BaCdSeSO8 (P1) by PBEsol => calculated band gap 3.38 eV
CaH2PbO2Br2 (Cm), S substituting for O (3-fold site), 1 in 8 by r2SCAN => lattice constant a 11.88 Å, lattice constant b 3.949 Å, lattice constant c 7.497 Å, mean distance from the doped site to its nearest neighbour 1.336 Å, change in volume per atom 4.739 %
Pb4SnSe2Te3 (Cm), (010) surface, 4.4 Å thick layer by HSE06 => ionization energy 5.08 eV
Sn3S2Se4 (C2/m) by rev-vdW-DF2 => hole mass (harmonic mean over directions) 0.621 m_e